DFT results

hexagonal BaPoTeO6 in P-6c2 by DD-RSH-CAM with spin-orbit coupling => offset of the lowest direct gap above the band gap calculated with DD-RSH-CAM 0.19 eV
tetragonal Cs2AsBrCl4 in I4mm by DD-RSH-CAM with spin-orbit coupling => offset of the lowest direct gap above the band gap calculated with DD-RSH-CAM 0.17 eV
monoclinic Al3PSe3 in Pc by DD-RSH-CAM with spin-orbit coupling => offset of the lowest direct gap above the band gap calculated with DD-RSH-CAM 0.00 eV
ScF3 in Pm-3m by DD-RSH-CAM => offset of the lowest direct gap above the band gap calculated with DD-RSH-CAM 0.48 eV